{"formula": "hexagonal CoCu", "sg": "No. 187", "case": "at 2 GPa", "xc": "MEAM (force field)", "enthalpy relative to the P3m1 structure [meV/atom]": 56.16}